Calculated properties

1. tetragonal Al₂ZnCr (I4/mmm): r2SCAN meta-GGA interband ε2 at 3 eV 22, interband ε2 at 5 eV 12
2. Zr13Rh2 (P-1): r2SCAN meta-GGA Vzz at the Rh nucleus 6.97 ×10²¹ V/m², EFG asymmetry parameter η at the Rh site 0.25
3. rhombohedral Sn₂Se₃ (R-3c): r²SCAN+rVV10 optical reflectivity R at 450 nm 40 %, optical reflectivity R at 550 nm 40 %, optical reflectivity R at 633 nm 37 %, optical reflectivity R at 650 nm 37 %
4. Ti2Fe2Rh2InAl (P-4m2): r2SCAN meta-GGA volume-normalized absorption cross section of a small nanosphere in water (400–700 nm) 11 μm²/μm³, volume-normalized absorption cross section of a small nanosphere in water (700–1350 nm) 4.8 μm²/μm³
5. tetragonal Zn₂GdNdAs₂O₂ (P4mm): r2SCAN meta-GGA me* (∥ ab) 0.21 mₑ, effective electron mass in the c direction 1.1 mₑ
6. trigonal FeLiRb₂H₆ (P-3m1): r2SCAN meta-GGA maximum sphere-projected spin moment 0.87 Bohr magnetons
7. tetragonal In₅IrZr (P4/mmm): r2SCAN meta-GGA ΔEf -0.32 eV per atom
8. monoclinic RhBa₄Sb (C2/c): r2SCAN meta-GGA local magnetic moment on Rh 0.06 Bohr magnetons
9. monoclinic RhInSr₂O₆ (P2₁/c): r2SCAN meta-GGA dE_g/dP -6.9 meV/GPa, calculated hydrostatic deformation potential of the gap (dE_g/dlnV) 1.05 eV, calculated volume deformation potential of the minimum direct band gap 0.93 eV, logarithmic volume derivative of the magnetic moment 0.25, B 152 GPa
10. monoclinic AlAg₃S₃ (P2₁/c): r²SCAN shifted to the HSE06 gap refractive index at 589 nm for light polarized at 37° to a 2.72, RI at 589 nm (along b) 2.78, n(589 nm) at 34° from c 2.95
11. tetragonal MgLaSi₂ (I4₁/amd): r2SCAN meta-GGA (remark: metallic, and in good metals electrons carry most of the heat) electronic thermal conductivity κe at 300 K estimated using the Wiedemann-Franz law 26 W/(m·K), Pugh's ratio B/G 1.29, speed of longitudinal sound waves 6.00 km/s, transverse wave speed cT 3.71 km/s, Debye velocity 4.09 km/s, Debye characteristic temperature 437 K, minimum lattice thermal conductivity 0.96 W/(m·K)
12. ZrAuAl (F-43m): r2SCAN meta-GGA electron band mass 0.45 mₑ